| crystal | space group | case | functional | remark | result |
|---|---|---|---|---|---|
| (375) CoSi2 surface | - | fluorite structure, unreconstructed, vicinal to (111), terraces terminated by a complete Si-Co-Si trilayer, third most stable edge termination in PBEsol at mid-range chemical potentials, lowest-coordinated atom 4-fold Co, Si deficit of 1 per period relative to bulk plus terraces | LDA on rescaled PBEsol geometries | not checked against measurements | γ_surf (chemical potentials midway between the pure elements' limits) 2.32 J/m² |
| m-ZrO2 (-111) slab in vacuum (P21/c, 5 cation layers) | - | 1 NH3 adsorbed on each surface per 44 Å² cell | r2SCAN on r2SCAN+rVV10 geometries | not checked against measurements | γ_surf (mean of both faces, relative to the crystal and free NH3 at 0 K) 0.74 J/m²; energy with respect to the bulk monoclinic (P21/c) phase and isolated NH3 at 0 K 204.3 meV per cation; ΔE per adsorbed NH3 with respect to the clean film (negative when adsorption is favored) -1.115 eV |
| freestanding (101)-oriented rutile GeO2 (P42/mnm) film 5 cation layers thick | - | no adsorbates | LDA on r2SCAN+rVV10 geometries | not checked against measurements | γ_surf (mean of both faces) 1.95 J/m²; energy difference ΔE relative to the bulk tetragonal rutile (P42/mnm) phase 562.5 meV per cation; magnitude of the vacuum-level offset between the two faces 0.00 eV |
| m-HfO2 (110) slab in vacuum (P21/c, 8 cation layers) | - | 1 H2O adsorbed on each surface per 38 Å² cell | one-shot HSE06 on r2SCAN+rVV10 orbitals and geometries | the same calculation in r2SCAN+rVV10 missed its lab check | γ_surf (mean of both faces, relative to the crystal and free H2O at 0 K) 0.74 J/m²; ΔE per adsorbed H2O with respect to the clean film (negative when adsorption is favored) -1.832 eV |
| m-Hf0.5Zr0.5O2 (111) slab in vacuum (P21/c, 5 cation layers) | - | Hf/Zr/Hf/Zr plane sequence, 2 substitutional NH on O sites per side per 49 Å² cell | PBEsol on r2SCAN+rVV10 geometries | not checked against measurements | γ_surf (mean of both faces, relative to the crystal and free NH3 and H2O at 0 K) 1.91 J/m²; energy above the monoclinic bulk (space group P21/c), with NH3 and H2O referenced to the free molecules at 0 K 582.4 meV per cation; energy per O-to-NH exchange on the clean film by reaction with NH3 and loss of H2O (products minus reactants) 0.864 eV |
| a free-standing (001) film of 5 cation layers cut from brookite (Pbca) TiO2 | - | indexed on a 9.2 × 5.4 × 5.1 Å cell, bare | one-shot HSE06 on r2SCAN+rVV10 orbitals and geometries | not checked against measurements | γ_surf (mean of both faces) 0.94 J/m² |
| (10-15) Ru surface | P63/mmc, hexagonal | outer planes as cut: Ru/Ru/Ru/Ru at depths of 0.0/0.1/0.8/0.9 Å | RPBE//rev-vdW-DF2 | not checked against measurements | γ_surf 2.71 J/m² |
| (310) CuAl surface | C2/m, monoclinic | outer planes as cut: Al/Al/Al/Cu at depths of 0.0/0.1/0.2/0.5 Å, axes: 12.1 × 4.1 × 6.9 Å | rev-vdW-DF2 | not checked against measurements | γ_surf (at mid-range chemical potentials) 1.50 J/m²; γ_surf (Al-poor limit) 1.54 J/m²; γ_surf (Al-rich limit) 1.45 J/m² |
| substrate-free film of 3 cation layers cut parallel to (0001) from a wurtzite-type AlN crystal (P63mc) | - | 2×2 cell, with 1 × (N³⁻ added on the positive face and N³⁻ taken off on the negative face) per 33 Å² cell | LDA on r2SCAN+rVV10 geometries | not checked against measurements; unsure, as the film's gap is nearly or fully closed in r2SCAN+rVV10 | γ_surf (mean of both faces) 3.34 J/m²; energy relative to bulk wurtzite (P63mc) 1159.5 meV per cation; vacuum level step across the film (positive-polarization side minus negative-polarization side) -0.18 eV |
| (10-11) WAl5 surface | P6322, hexagonal | outer planes as cut: Al/Al/Al/W at depths of 0.0/0.3/0.7/1.0 Å | rev-vdW-DF2 | not checked against measurements; the surface reconstructs far from this termination | γ_surf (at mid-range chemical potentials) 1.75 J/m²; γ_surf (Al-poor limit) 1.72 J/m²; γ_surf (Al-rich limit) 1.79 J/m² |
| Rh2Si | Pnma | (100) surface, outer planes as cut: Rh/Rh/Si/Si at depths of 0.0/0.7/1.1/1.4 Å, axes: 5.5 × 3.9 × 7.4 Å | r2SCAN+rVV10//rev-vdW-DF2 | not checked against measurements | γ_surf 2.72 J/m² |
| substrate-free film of 6 cation layers cut parallel to (10-10) from a wurtzite-type ZnO crystal (P63mc) | - | 2×1 cell, with 2 × (O replaced by 2 F) on each face per 34 Å² cell | PBEsol on r2SCAN+rVV10 geometries | not checked against measurements | γ_surf (mean of both faces, relative to the crystal and free HF and H2O at 0 K) -0.10 J/m²; energy relative to the bulk wurtzite (P63mc) phase and free HF and H2O at 0 K -17.3 meV per cation; reaction energy relative to the bare film per O replaced by 2 F, consuming HF and releasing H2O (negative if favorable) -1.152 eV; magnitude of the vacuum-level offset between the two faces 0.00 eV |
| (100)-cut slab of B1-MgO (Fm-3m) with 7 cationic layers and vacuum on both sides | - | uncovered surfaces, 3×3 periodic cell | r2SCAN+rVV10 | not checked against measurements | γ_surf (mean of both faces) 1.28 J/m²; energy relative to the bulk rock salt (Fm-3m) phase 200.5 meV per cation; magnitude of the vacuum-level offset between the two faces 0.00 eV |
| unsupported 6-cation-layer slab model of the (0001) surface of α-Ga2O3 (corundum, R-3c) | - | clean slab, indexed to a 5.0 × 5.0 × 13.4 Å bulk cell | PBEsol on r2SCAN+rVV10 geometries | not checked against measurements | γ_surf (mean of both faces) 1.11 J/m²; energy relative to the bulk β (C2/m) phase 273.6 meV per cation; energy of the crystal that it was cut from relative to the bulk β (C2/m) phase 24.7 meV per cation; magnitude of the vacuum-level offset between the two faces 0.01 eV |
| (111) TiSi surface | Pnma, orthorhombic | outer planes as cut: Si/Ti/Si/Ti at depths of 0.0/0.6/0.8/1.0 Å, axes: 6.5 × 3.6 × 5.0 Å | rev-vdW-DF2 | not checked against measurements | γ_surf 2.10 J/m² |